compound	symmetry	case	functional	remark	result
W24Mo7Si	No. 225	-	DFT-r2SCAN	-	bulk modulus 307 GPa
Ti3SnN2(10-10) slab	No. 194	-	DFT-r2SCAN	-	surface energy 1.36 J/m²
Si2Se	No. 63	-	r2SCAN+rVV10	-	net magnetic moment 0.00 μB per atom
Hf3GaC2	No. 194	Cr in dilute solid solution	DFT-r2SCAN	-	heat of solution of Cr 1.05 eV; heat of solution of Cr at saturation 1.14 eV; change of volume by one atom of Cr -6.5 Å³
HfTa3C2	No. 164	-	DFT (LDA)	-	density 14.93 g/cm³; energy above competing phases 40 meV/atom; states at Fermi level 0.52 per eV per atom
HfV47N24(021) slab	No. 8	-	DFT-r2SCAN	-	surface energy 2.81 J/m²
Ti3W13	No. 221	-	DFT-r2SCAN	-	density 16.65 g/cm³; energy above competing phases 20 meV/atom; cohesive energy 7.41 eV/atom; states at Fermi level 0.52 per eV per atom
Cu6InO8	No. 225	-	DFT-r2SCAN	-	net magnetic moment 0.06 μB per atom
HoAsSe	No. 62	-	r2SCAN+rVV10	-	formation energy -1.70 eV per atom
Ti3CrCo2	No. 65	-	DFT-r2SCAN	-	calculated band gap 0.00 eV
La8Ge5Se	I-4	-	DFT-r2SCAN	41% if the elements aren't told apart	share of the equilibrium shape on its main form of face 19 %
Ge3Se4	No. 19	-	DFT-HSE06	-	calculated least direct gap 1.20 eV; calculated band gap with spin-orbit coupling 1.03 eV
Li2Sn2Se3	No. 12	-	DFT-r2SCAN	-	formation energy -0.82 eV per atom
Np2NiIr3	No. 166	-	DFT-r2SCAN	-	density 17.76 g/cm³; energy above competing phases -36 meV/atom; cohesive energy 6.48 eV/atom; states at Fermi level 1.04 per eV per atom
LiCuAl2S4	No. 82	-	DD-r2SCANH with spin-orbit coupling	-	calculated band gap 4.18 eV
Ba2CaWO6	I4/m	-	r2SCAN+U, scaled to measurement	-	energy of Mn²⁺'s emission from r2SCAN+U 1.95 eV
Fe2Si3	P-3m1	dilute Sb solute	DFT-r2SCAN	-	heat of solution of Sb 1.85 eV; heat of solution of Sb at saturation 1.85 eV; change of volume by one atom of Sb 9.1 Å³
La2Ni2Zn	No. 71	-	DFT-PBEsol	-	surface energy of the lowest termination of the easiest face 0.92 J/m²; work function of the lowest termination of the easiest face 2.43 eV
LaMg2Pd	No. 63	-	DFT-r2SCAN	-	density 5.13 g/cm³; energy above competing phases -29 meV/atom; cohesive energy 3.40 eV/atom; states at Fermi level 0.52 per eV per atom
Hf6Zn7	No. 166	-	DFT-r2SCAN	-	bulk modulus 118 GPa
MoF3	R-3c	-	r2SCAN+rVV10	-	bulk modulus 36 GPa
MgAs2	I4122	-	r2SCAN's harmonic phonons, and in part a learned potential's expansion of a structure that it relaxed and DFT didn't	-	zero-point shift of the gap, with r2SCAN's phonons -62 meV; shift of the gap at 300 K from the static crystal's, with r2SCAN's phonons -139 meV; change of the gap with temperature near 300 K, with r2SCAN's phonons -0.375 meV/K
Sc3MoN4	No. 12	-	DFT-r2SCAN	-	net magnetic moment 0.00 μB per atom
BaCu4S4	P-3m1	(11-22) surface	DFT-r2SCAN	-	surface energy 0.11 J/m²
CaGaGe	P63/mmc	-	DFT-r2SCAN	-	elongation of the equilibrium shape 1; flatness of the equilibrium shape 1.08; mean surface energy of the equilibrium shape 0.69 J/m²; formation energy of a 5 nm particle -0.492 eV per atom; sphericity of the equilibrium shape 0.90; share of the equilibrium shape on {0001} 1.5 %
HgAl2Te4	No. 82	-	DFT-HSE06	-	calculated least direct gap 1.92 eV; calculated band gap with spin-orbit coupling 1.63 eV
Nb3Te2	No. 139	-	vdW-DF3-opt2	-	density 7.95 g/cm³; energy above competing phases -8 meV/atom; states at Fermi level 0.52 per eV per atom
AgMg2InS4	I-42m	-	DFT-HSE06	-	calculated least direct gap 2.85 eV; calculated band gap with spin-orbit coupling 2.84 eV
CrCu47Sn16	Cm	-	DFT-r2SCAN	-	largest atomic moment 3.46 μB; magnetisation 0.05 T; size of the spin polarisation at Fermi level 4 %; lead of parallel spins over the best other order 11 meV per magnetic atom
GeMoO4(100) slab	No. 109	-	DFT-r2SCAN	-	surface energy 1.07 J/m²
VMoO3	No. 161	-	DFT-r2SCAN	-	largest atomic moment 1.53 μB; magnetisation 0.00 T
L21 Co2NbAl	-	-	DFT-r2SCAN	-	density 7.55 g/cm³; energy above competing phases -123 meV/atom; cohesive energy 5.33 eV/atom; states at Fermi level 0.20 per eV per atom